HSE06-D3(BJ)//r2SCAN+rVV10 predicts that the reaction Zr* + 4 F* + 3 H2O(g) → Zr vacancy + ZrF(OH)3(g) + 3 HF(g) at a top Zr atom (originally bonded to 6 F; already out on the surface, 6.4 Å from its lattice site) on F-covered monoclinic ZrO2(-111), 18.0 F atoms/nm² (rebuilt surface structure, A_cell = 1.33 nm²) (remark: r2SCAN+rVV10 missed its lab check on which materials etch; the surface has many rebuilt forms, and lower ones may exist; the surface is metastable, as it has a lower form) has an overall reaction energy per atom removed of 4.05 eV.

r2SCAN+rVV10 predicts that the etch reaction ScF3(s) + CH3SH(g) → ScF2(SCH3)(g) + HF(g) of ScF3 (bulk) (Pm-3m) has an overall reaction energy per atom removed of 4.68 eV.

HSE06-D3(BJ)//r2SCAN+rVV10 predicts that the reaction La* + 3 Cl* + 3 HI(g) → La vacancy + LaI3(g) + 3 HCl(g) at a top La atom (originally bonded to 8 Cl) on LaCl3(10-10) (1.96 nm² cell) (remark: r2SCAN+rVV10 missed its lab check on which materials etch) has an overall reaction energy per atom removed of 5.06 eV.

HSE06-D3(BJ)//r2SCAN+rVV10 predicts that the reaction Sn* + 4 F* + CH3COOH(g) → Sn vacancy + SnF3(CH3COO)(g) + HF(g) at a top Sn atom (originally bonded to 6 F) on (001) facet of SnF4 (surface area of 1.65 nm² per cell) (remark: r2SCAN+rVV10 missed its lab check on which materials etch) has an overall reaction energy per atom removed of 3.74 eV.

ωB97M-V//r2SCAN+rVV10 gives the reaction Ca* + 2 HCl(g) + TMEDA(g) → Ca vacancy holding 2 H + CaCl2(TMEDA)(g) (TMEDA = tetramethylethylenediamine) at a top Ca atom (originally bonded to 5 O) on bare CaO(100) surface (surface area of 1.37 nm² per cell) (remark: not checked against measurements) an overall reaction energy per atom removed of -1.87 eV.

RPBE//r2SCAN+rVV10 gives the reaction Hf* + 4 F* + 2 Sn(acac)2(g) → Hf vacancy + HfF2(acac)2(g) + 2 SnF(acac)(g) at a top Hf atom (originally bonded to 6 F) on (-111) facet of HfF4 (surface area of 1.78 nm² per cell) (remark: r2SCAN+rVV10 missed its lab check on which materials etch) an overall reaction energy per atom removed of 0.21 eV.

r2SCAN+rVV10 gives the reaction In* + 3 F* + Htfac(g) → In vacancy + InF2(tfac)(g) + HF(g) (tfac = trifluoroacetylacetonate) at a top In atom (originally bonded to 6 F) on InF3(01-12) (1.17 nm² cell) (remark: this method missed its lab check on which materials etch) an overall reaction energy per atom removed of 4.24 eV.

HSE06-D3(BJ)//r2SCAN+rVV10 gives the reaction Al* + 3 F* + PEt3(g) → Al vacancy + AlF3(PEt3)(g) at a top Al atom (originally bonded to 3 F and 3 O) on F-terminated α-Al2O3(0001) (10.2 F/nm²) (rebuilt surface structure, A_cell = 1.37 nm²) (remark: not checked against measurements; the surface has many rebuilt forms, and lower ones may exist) an overall reaction energy per atom removed of 2.78 eV.

RPBE//r2SCAN+rVV10 predicts that the reaction Al* + 3 F* + Hacnac(g) → Al vacancy + AlF2(acnac)(g) + HF(g) (acnac = 4-iminopent-2-en-2-olate) at a top Al atom (originally bonded to 6 F) on sixfold-coordinated site on the α-AlF3 (01-12) surface (surface area of 1.92 nm² per cell) (remark: r2SCAN+rVV10 missed its lab check on which materials etch) has an overall reaction energy per atom removed of 2.53 eV.

HSE06-D3(BJ)//r2SCAN+rVV10 predicts that the reaction Pb* + 2 F* + 2 NH3(g) → Pb vacancy + PbF2(NH3)2(g) at a top Pb atom (originally bonded to 7 F) on β-phase PbF2(111) (surface area of 1.35 nm² per cell) (remark: not checked against measurements; the vacancy's form may be peculiar to r2SCAN+rVV10) has an overall reaction energy per atom removed of 1.68 eV.

ωB97M-V//r2SCAN+rVV10 gives the reaction Fe* + 3 F* + CH4(g) → Fe vacancy + FeF2(CH3)(g) + HF(g) at a top Fe atom (originally bonded to 5 F) on FeF3(01-12) slab at its fivefold-coordinated site (surface area of 1.33 nm² per cell) (remark: r2SCAN+rVV10 missed its lab check on which materials etch) an overall reaction energy per atom removed of 6.02 eV.

rev-vdW-DF2//r2SCAN+rVV10 predicts that the reaction Ni* + 2 HCl(g) + 2 NH3(g) → NiCl2(NH3)2(g) + H2(g) at the added Ni atom (originally bonded to 3 Ni) on Ni(111) slab with an adatom (surface area of 1.30 nm² per cell) (remark: not checked against measurements; another spin state is close in energy) has an overall reaction energy per atom removed of -2.32 eV.

ωB97M-V//r2SCAN+rVV10 gives the etch reaction CuCl(s) + 2 PMe3(g) → CuCl(PMe3)2(g) of bulk CuCl (F-43m) (remark: only r2SCAN+rVV10 has a lab check's verdict) an overall reaction energy per atom removed of -0.64 eV.

r2SCAN+rVV10 predicts that the reaction Hf* + 4 F* + 3 H(Me2amd)(g) → Hf vacancy + HfF(Me2amd)3(g) + 3 HF(g) (Me2amd = N,N'-dimethylacetamidinate) at a top Hf atom (originally bonded to 6 F) on HfF4 (amorphous) (surface area of 1.39 nm² per cell) (remark: this method missed its lab check on which materials etch; one site of one small amorphous model) has an overall reaction energy per atom removed of 4.24 eV.

rev-vdW-DF2//r2SCAN+rVV10 gives the reaction Ca* + 2 F* + H2(g) → Ca vacancy + CaHF(g) + HF(g) at a top Ca atom (originally bonded to 7 F) on (111) facet of CaF2 (surface area of 1.52 nm² per cell) (remark: r2SCAN+rVV10 missed its lab check on which materials etch) an overall reaction energy per atom removed of 8.15 eV.

ωB97M-V//r2SCAN+rVV10 predicts that the etch reaction MnCl2(s) + 2 THF(g) → MnCl2(THF)2(g) of bulk MnCl2 (R-3m) (remark: only r2SCAN+rVV10 has a lab check's verdict) has an overall reaction energy per atom removed of 0.44 eV.